Computed values

## 4H-SiC [P63mc], interstitial H, 4H polytype, charge +1, no free-carrier scattering, 1e20 defects/cm³
PBEsol (partly with r2SCAN force constants) + T-matrix and Boltzmann transport results
remark: the same calculation in r2SCAN missed its lab check on dopants that give free carriers; the defect's scattering is probably a little low; rough, as an atom is too loosely held to be harmonic; rough, as it relaxed to another structure than r2SCAN's; that move may be an artifact of one k-point; rough, as its distortion may be an artifact of one k-point
average rate of phonon scattering by defects at 2 THz: 0.040 ns⁻¹
average rate of phonon scattering by defects at 3 THz: 0.25 ns⁻¹
average rate of phonon scattering by defects at 4 THz: 1.2 ns⁻¹
average rate of phonon scattering by defects at 6 THz: 70 ns⁻¹
average rate of phonon scattering by defects at 8 THz: 52 ns⁻¹
average rate of phonon scattering by defects at 12 THz: 67 ns⁻¹

## zinc-blende indium phosphide, interstitial lithium atom, charge +1, no free-carrier scattering, 1e20 defects/cm³
HSE06 (partly with r2SCAN force constants) + T-matrix and Boltzmann transport results
remark: the same calculation in r2SCAN missed its lab check on dopants that give free carriers; the defect's scattering is probably a little low
average rate of phonon scattering by defects at 0.5 THz: 0.0085 ns⁻¹
average rate of phonon scattering by defects at 1 THz: 0.24 ns⁻¹
average rate of phonon scattering by defects at 1.5 THz: 2.8 ns⁻¹
average rate of phonon scattering by defects at 2 THz: 23 ns⁻¹
average rate of phonon scattering by defects at 3 THz: 36 ns⁻¹